DFT results

* La2YC6 (C2/m): r²SCAN G 41.2 GPa, Young's modulus 109 GPa, Poisson's ratio ν 0.32, volumetric mass density 5.06 g/cm3, bulk modulus of elasticity 98.6 GPa, universal anisotropy index A^U 5.8
* CaMg2Au2Zn2 (R-3m): r²SCAN G 26.3 GPa, Young's modulus 69.0 GPa, Poisson's ratio ν 0.31, volumetric mass density 7.16 g/cm3, bulk modulus of elasticity 55.7 GPa, universal anisotropy index A^U 0.52